compound & space group & system & functional & remark & result \\
\hline
amorphous oxide with a metal composition of In:Ga:Zn = 2:1:3 & - & In atom (neighbours O at 2.05, 2.14, 2.20, 2.21 and 2.32 Å; nearest metal Zn at 3.02 Å; 2.32 Å from the defect) at an O vacancy (charge +1; the missing O was bonded to 1 In, 1 Ga and 1 Zn; nearest metals Ga at 2.0 Å, Zn at 2.2 Å, In at 2.3 Å, In at 2.9 Å and Zn at 3.2 Å) & HSE06 on r²SCAN geometries & a learned potential made the glass; this form is never the stable one in HSE06 & s-channel spin population in the atom's projector augmented-wave sphere 0.007 electrons; spin-up minus spin-down p occupancy of the atom's PAW sphere 0.005 electrons; local d spin magnetization in the PAW sphere 0.003 electrons \\
V_Sn in free-standing monolayer 1T-SnS2 & - & - & r²SCAN+rVV10 & the same atoms are lower as another defect; such values missed their lab check & (-/0) thermodynamic transition level above the valence band edge 1.96 eV; (-/0) thermodynamic transition level below the conduction band edge 0.00 eV; defect level ε(0/-1) with respect to the vacuum level -5.16 eV; (0/2+) thermodynamic transition level above the valence band edge 0.25 eV; (0/2+) thermodynamic transition level below the conduction band edge 1.71 eV; defect level ε(+2/0) with respect to the vacuum level -6.87 eV \\
6.25 cat.% Al + 3.12 cat.% Ti co-doped tetragonal HfO2 (P42/nmc) with compensating O vacancies on 1.56% of O sites & - & no applied stress, one SQS realization with cell contents Hf29Al2TiO63 & r²SCAN+rVV10 & the tetragonal cell is distorted, and is tetragonal only on average & Bader charge of Al (average) 2.58 e; Bader charge of Hf (average) 2.73 e; Bader charge of Ti (average) 2.35 e; Bader charge of O (average) -1.38 e \\
gas-phase reaction GaCl(OH)2 → GaCl(OH) + OH & - & - & a collision-limit estimate on r²SCAN-D4//PBE0-D3(BJ) & not checked against measurements & upper bound on log10(k∞/s⁻¹) at 200 °C -26.1; upper bound on log10(k∞/s⁻¹) at 300 °C -18.4; upper bound on log10(k∞/s⁻¹) at 400 °C -12.9 \\
reaction MoCp(CO)(NO)* → MoCp(NO)* + CO* on Mo(110) & - & - & r²SCAN+rVV10//rev-vdW-DF2 & this method puts whole depositions too far uphill & energy of reaction with all species adsorbed separately 0.84 eV \\
appearance of Br⁺ from gaseous SiF3Br under electron impact (co-products: SiF3 + 2 e⁻) & - & - & CCSD(T)//ωB97X-D3(BJ) & not checked against measurements & 0 K thermochemical threshold energy 15.92 eV \\
isolated neutral Rb–Pb atom pair & - & lowest state found, head-on (180° c.m. scattering), c.m. energies & scalar-relativistic MP2 & not checked against measurements & internuclear separation at closest approach for E = 300 eV 0.984 Å; internuclear separation at closest approach for E = 1000 eV 0.729 Å; internuclear separation at closest approach for E = 3000 eV 0.528 Å \\
amorphous oxide with a metal composition of In:Ga:Zn = 3:1:2 & - & O atom (bonded to 1 In and 2 Ga; 3.15 Å from the defect) at an O vacancy (charge +2; the missing O was bonded to 2 In, 1 Ga and 1 Zn; nearest metals In at 2.1 Å, In at 2.3 Å, Ga at 2.4 Å, Zn at 2.9 Å and Ga at 3.3 Å) & r2SCAN meta-GGA & not checked against measurements; a learned potential made the glass; includes a lasting rearrangement of the glass; without the cell's charged background, about 0.2 eV higher per unit of positive charge; with the core hole its sign may differ & initial-state O 1s binding energy relative to the average for oxygen in the defect-free film 0.12 eV; ΔEB(O 1s, initial state) with respect to the same site in the defect-free cell 0.07 eV \\
gaseous GeCl3I & - & name: trichloroiodogermane & r²SCAN-D4//ωB97X-D3(BJ) & not checked against measurements; probably a little low, as the bonds to iodine come out too short & EA (vertical) 1.22 eV; anion vertical detachment energy 3.41 eV \\
wz-AlN:Zn,Ti with 8.33% Zn and 8.33% Ti as percentages of all cation sites & - & (0001) film, +3% biaxial strain, one Al40Zn4Ti4N48 SQS, single-domain & DFT (PBEsol) & not checked against measurements & piezoelectric coefficient e33 2.73 C/m2; piezoelectric coefficient e31 -0.46 C/m2; piezoelectric coefficient e15 -0.11 C/m2; e31,f -1.87 C/m2 \\
InAs & F-43m & Y_In at the (111) CTB, ortho-twin, in the 0 charge state & PBEsol on r²SCAN geometries & not checked against measurements & segregation energy at the site closest to the fault plane (negative = bound) -0.065 eV \\
H-containing amorphous SiOCN (11 at.% H, simulated as Si40O40N18C10H14) & - & reaction Si-O + NH3 → Si-NH2 + H-O of one molecule with one Si-O bond, at one 1.63 Å bond picked as typical, with the attacked Si bonded to 1 O, 2 N and 1 C, and the leaving O to 2 Si at an angle of 114° to the bond, with the molecule beside it, before it reacts & r²SCAN+rVV10 & the glass is a bond-switching model & Si···O separation of the attacked centre and the leaving atom 1.64 Å; internuclear distance r between the attacked silicon and the nitrogen of the attacking molecule 4.60 Å; distance d(N–H) between the molecule's N and the H being transferred 1.02 Å; O···H distance (leaving atom to transferred atom) 2.27 Å \\